Calculated properties

formula; symmetry; functional; result
Sr₂PtAu₃Ga₄; P-4m2; r2SCAN; "Sr 4d PDOS at EF (states/eV/Sr atom) 0.49; Pt 5d PDOS at EF (states/eV/Pt atom) 0.32; Au 5d PDOS at EF (states/eV/Au atom) 0.10; Ga 4s PDOS at EF (states/eV/Ga atom) 0.063; Ga 4p PDOS at EF (states/eV/Ga atom) 0.53"
CsAuSe₃; C2/c; r2SCAN+rVV10; "K/μ 2.40; vl 2.20 km/s; vt 1.14 km/s; average elastic wave velocity vm 1.28 km/s; Debye temperature (ΘD) 121 K; κL,min 0.25 W/m·K"
NiPdTe; Pnma; r2SCAN; "reflectance at 450 nm 44 %; reflectance at 550 nm 52 %; reflectance at 633 nm 56 %; reflectance at 650 nm 56 %"
C8H10N4O2; P21/c; r2SCAN; r2SCAN band gap without spin-orbit coupling 2.56 eV
SrLa₂Ru; R3m; r2SCAN; interband ε2 averaged over 800–2500 nm 28
wurtzstannite Cu₂ZnSiSe₄; -; r2SCAN; occupied Se 4p band center relative to the valence band maximum -3.99 eV
K3(S2O7)(HSO4); P21/c; r2SCAN; "2p orbital population per O atom (occupied states) 4.9; occupied O 2p band center relative to the valence band maximum -2.81 eV"
Ba₄Re₂O₉(BO₃); Cm; r2SCAN; "energy above the convex hull 0.0 meV/atom; cohesion energy 5.95 eV per atom; density ρ 6.81 g/cm³; heat of formation with spin-orbit effects included -2.602 eV per atom"